With r2SCAN, we obtain for H interstitial in amorphous In-Si-O (In:Si = 5:1) (sample #3, 155 atoms) (remark: a learned potential made the glass; not checked against measurements) a mean energy over all O sites, relative to the most stable form found (charge +1) of 0.97 eV and a standard deviation of the energy over all O sites (charge +1) of 0.44 eV.